Computed values

1. clean (112̄0) surface of GaN, reaction PH3(g) → PH2* + H* (dissociative adsorption; PH2 goes to the Ga atom and H to the N atom) at two bonded surface atoms (bare Ga and bare N), simulation cell of area 1.14 nm²: RPBE//r²SCAN+rVV10 (remark: not checked against measurements) adsorption energy before reaction (negative if bound) -0.36 eV, reaction energy (from the separated reactants to the product) -0.98 eV
2. Si(100)-(2×1), with one H on each dimer atom, reaction Si-H* + Sb(NMe2)3 → Si-Sb(NMe2)2* + HNMe2 (ligand exchange on a hydrogen-ended surface), 1.18 nm² cell: RPBE//r²SCAN+rVV10 (remark: not checked against measurements) adsorption energy before reaction (negative if bound) 0.60 eV, reaction energy (from the separated reactants to the separated products) -0.19 eV, reaction energy (from the separated reactants to the adsorbed products, before desorption) 0.72 eV
3. amorphous Al₂O₃ with 7.2×10¹⁴ OH/cm², reaction O-H* + SiH3(NiPr2) → O-SiH3* + HNiPr2 (first ligand exchange), surface supercell of 1.11 nm²: r²SCAN+rVV10 (remark: not checked against measurements; one patch of a glass that a learned potential made) adsorption energy before reaction (negative if bound) -0.92 eV, reaction energy (from the separated reactants to the separated products) -0.75 eV, reaction energy (from the separated reactants to the separated products, at the best site found) -1.03 eV, reaction energy (from the separated reactants to the adsorbed products, before desorption) -1.14 eV, desorption energy of the gaseous product 0.39 eV
4. Ge(111), with one Br on each top Ge atom, etch step (*Ge)3GeBr + HF(g) → (*Ge)3GeF + HBr(g) (HF replacing Br), 1.25 nm² cell: HSE06-D3(BJ)//r²SCAN+rVV10 (remark: not checked against measurements) adsorption energy before reaction (negative if bound) -0.17 eV, reaction energy (from the separated reactants to the separated products) 0.72 eV, reaction energy (from the separated reactants to the adsorbed products, before desorption) 0.40 eV, desorption energy of the gaseous product 0.32 eV
5. (110) surface of ZnF₂, ligand transfer F* + Sn(acac)2 → acac* + SnF(acac), which hands acac to a top Zn atom (originally bonded to 5 F), cell area 1.65 nm²: HSE06-D3(BJ)//r²SCAN+rVV10 (remark: not checked against measurements) adsorption energy before reaction (negative if bound) -2.09 eV, reaction energy (from the separated reactants to the separated products) -0.69 eV
6. hydroxylated (101) surface of α-cristobalite SiO₂ with 4.9 single silanol groups nm⁻², etch step F2(g) → F (near the surface, with no covalent bond to it) + F (on the site's own Si), with none of the surface's bonds parted, where F isn't free, but shares its unpaired electron with O, 2.1 Å away (the first reaction of F2 near the Si-O back bond of (*O)3SiF), cell area 1.63 nm²: RPBE//r²SCAN+rVV10 (remark: not checked against measurements) adsorption energy before reaction (negative if bound) 0.01 eV
7. (0001̄)-oriented 4H-SiC in which every outermost carbon atom carries one hydrogen atom, etch step (*Si)3CH + CF3(g) → (*Si)3C• + CHF3(g) (CF3• taking H), in-plane cell area of 0.98 nm²: HSE06-D3(BJ)//r²SCAN+rVV10 (remark: not checked against measurements; on the hexagonally stacked one of this polytype's two terraces) adsorption energy before reaction (negative if bound) -0.17 eV, reaction energy (from the separated reactants to the separated products) -0.24 eV, reaction energy (from the separated reactants to the adsorbed products, before desorption) -0.54 eV, desorption energy of the gaseous product 0.30 eV
8. In₂O₃ (bixbyite), (111) surface, no adsorbates, ligand transfer O* + TaF5 → O-TaF4* + F*, which hands F to a top In atom (originally bonded to 5 O), cell area 1.78 nm²: rev-vdW-DF2//r²SCAN+rVV10 (remark: not checked against measurements) adsorption energy before reaction (negative if bound) -2.22 eV
9. β-Si₃N₄(0001) surface with 6.0 NH₂/nm² and 6.0 NH/nm², reaction N-AlMe(OiPr)* + N2H4 → N-Al(OiPr)(NHNH2)* + CH4 (co-reactant's ligand exchange; following N-H* + AlMe2(OiPr) → N-AlMe(OiPr)* + CH4; the grafted Al is bonded to one N and two NH2 of the surface), simulation cell of area 1.50 nm²: HSE06-D3(BJ)//r²SCAN+rVV10 with a ωB97M-V cluster correction (remark: not checked against measurements) adsorption energy before reaction (negative if bound) -0.51 eV, reaction energy (from the separated reactants to the separated products) -1.00 eV, reaction energy (from the separated reactants to the adsorbed products, before desorption) -1.17 eV, desorption energy of the gaseous product 0.17 eV
10. clean InP(001)-2×4 with mixed dimers, reaction NH3(g) → NH2* + H* (dissociative adsorption; NH2 goes to the In atom and H to the P atom) at the two atoms of one dimer (bare In and bare P), simulation cell of area 2.77 nm²: r²SCAN+rVV10 (remark: not checked against measurements) adsorption energy before reaction (negative if bound) -0.87 eV, reaction energy (from the separated reactants to the product) -0.12 eV
11. Si₀.₅Ge₀.₅(100) surface with every dimer capped by OH at Si and H at Ge, on alternating sides of the row, reaction O-H* + AlMe3 → O-AlMe2* + CH4 (first ligand exchange), surface supercell of 1.22 nm²: ωB97M-V//r²SCAN+rVV10 (remark: not checked against measurements; one random arrangement of the alloy) adsorption energy before reaction (negative if bound) -1.43 eV, reaction energy (from the separated reactants to the separated products) -2.15 eV, reaction energy (from the separated reactants to the adsorbed products, before desorption) -2.32 eV, desorption energy of the gaseous product 0.17 eV
12. clean (110) surface of AlAs, reaction As(CH3)3(g) → As(CH3)2* + CH3* (dissociative adsorption; As(CH3)2 goes to the As atom and CH3 to the Al atom) at two bonded surface atoms (bare Al and bare As), simulation cell of area 1.36 nm²: HSE06-D3(BJ)//r²SCAN+rVV10 (remark: not checked against measurements) adsorption energy before reaction (negative if bound) -1.60 eV, reaction energy (from the separated reactants to the product) -1.41 eV
13. clean m-HfO₂(1̄11), ligand transfer O* + SOF2 → O-SOF* + F*, which hands F to a top Hf atom (originally bonded to 6 O), cell area 1.31 nm²: rev-vdW-DF2//r²SCAN+rVV10 (remark: not checked against measurements) adsorption energy before reaction (negative if bound) -0.89 eV, reaction energy (from the separated reactants to the product) -2.26 eV
14. LaF3(0001), ligand transfer F* + AlCl(CH3)2 → Cl* + AlF(CH3)2, which hands Cl to a top La atom (originally bonded to 9 F; already with 1 Cl in place of as many F), 1.33 nm² cell: rev-vdW-DF2//r²SCAN+rVV10 (remark: not checked against measurements) adsorption energy before reaction (negative if bound) -1.57 eV
15. β-Ga₂O₃(010), hydroxylated, terminal OH 5.8 nm⁻², bridging OH 5.8 nm⁻², reaction O-ZnCl* + H2O → O-Zn(OH)* + HCl (co-reactant's ligand exchange; following O-H* + ZnCl2 → O-ZnCl* + HCl; the grafted Zn is bonded to one O and two OH of the surface), surface supercell of 1.37 nm²: rev-vdW-DF2//r²SCAN+rVV10 (remark: not checked against measurements; the reference surface relaxed to a lower form) adsorption energy before reaction (negative if bound) -0.71 eV, reaction energy (from the separated reactants to the separated products) 0.92 eV, reaction energy (from the separated reactants to the separated products, at the best site found) 0.70 eV, reaction energy (from the separated reactants to the adsorbed products, before desorption) 0.67 eV, desorption energy of the gaseous product 0.24 eV
16. GaF₃(011̄2) with an extra GaF₃ formula unit, ligand transfer F* + HCl → Cl* + HF, which hands Cl to the added Ga atom (originally bonded to 6 F), cell area 2.01 nm²: rev-vdW-DF2//r²SCAN+rVV10 (remark: not checked against measurements) adsorption energy before reaction (negative if bound) -0.22 eV, reaction energy (from the separated reactants to the separated products, in the surface's lowest form found) -0.34 eV
17. α-AlF₃(011̄2) + 1 AlF₃, ligand transfer F* + HI → I* + HF, which hands I to the added Al atom (originally bonded to 5 F), cell area 1.92 nm²: rev-vdW-DF2//r²SCAN+rVV10 (remark: not checked against measurements) adsorption energy before reaction (negative if bound) -0.70 eV, reaction energy (from the separated reactants to the separated products) 0.50 eV, reaction energy (from the separated reactants to the adsorbed products, before desorption) 0.05 eV, desorption energy of the gaseous product 0.45 eV